Simulation summary

formula, space group, theory, result
Li2FeF5, "C2/c, #15", r2SCAN+U, spin polarisation of the current along its most favourable direction 0.0 %; max. AM spin splitting 0.00 eV; average altermagnetic spin splitting 0.000 eV; energy by which the lowest altermagnetic ordering is favored over its best non-AM competitor -0.3 meV per magnetic atom
Mn2FeCl6, C2/m, r2SCAN+U, spin polarisation of the current along its most favourable direction 0.0 %; max. AM spin splitting 0.00 eV; average altermagnetic spin splitting 0.000 eV
Rb2TaBr4F2, C2/m, r2SCAN+rVV10, spin polarisation of the current along its most favourable direction 0.0 %; max. AM spin splitting 0.00 eV; average altermagnetic spin splitting 0.000 eV
Ca2NiTeO6, "P2_1/c, #14", r2SCAN+U, spin polarisation of the current along its most favourable direction 0.0 %; max. AM spin splitting 0.00 eV; average altermagnetic spin splitting 0.000 eV; energy by which the lowest altermagnetic ordering is favored over its best non-AM competitor -0.3 meV per magnetic atom
Mn5Co2PtAs2, P42/mmc, r2SCAN meta-GGA, spin polarisation of the current along its most favourable direction 14 %; max. AM spin splitting 0.57 eV; average altermagnetic spin splitting 0.075 eV; energy by which the lowest altermagnetic ordering is favored over its best non-AM competitor 16.4 meV per magnetic atom
BaMnRuH6, "Cc, #9", r2SCAN meta-GGA, spin polarisation of the current along its most favourable direction 0.0 %; max. AM spin splitting 0.00 eV; average altermagnetic spin splitting 0.000 eV; energy by which the lowest altermagnetic ordering is favored over its best non-AM competitor -13.3 meV per magnetic atom
BaLaCrTiO6, "F-43m, #216", r2SCAN+U, spin polarisation of the current along its most favourable direction 0.0 %; max. AM spin splitting 0.00 eV; average altermagnetic spin splitting 0.000 eV
ScFe4Si2, Pnnm, r2SCAN meta-GGA, spin polarisation of the current along its most favourable direction 0.0 %; max. AM spin splitting 0.00 eV; average altermagnetic spin splitting 0.000 eV; energy by which the lowest altermagnetic ordering is favored over its best non-AM competitor -44.5 meV per magnetic atom